{"compound": "MgZn2Se3", "space_group": "Cc", "method": "r2SCAN", "mean Mg Bader volume [Å³]": 6.8, "mean Zn Bader volume [Å³]": 14.8, "mean Se Bader volume [Å³]": 35.7}
{"compound": "Ca₂Zn₂Si₃", "space_group": "Cmcm", "method": "r2SCAN", "ρλ along the worst axis [×10⁻¹⁶ Ω m²]": 83.0}
{"compound": "Na₅Tm₄Si₄O₁₆F", "space_group": "I4̄", "method": "r2SCAN", "first-neighbor distance r(Si–O) [Å]": 1.62, "first-neighbor distance r(Tm–O) [Å]": 2.22, "first-neighbor distance r(Na–O) [Å]": 2.29, "first-neighbor distance r(Tm–F) [Å]": 2.45}
{"compound": "GdCoOsSi₂", "space_group": "I4̄m2", "method": "r2SCAN", "cell volume per atom [A^3/atom]": 15.9}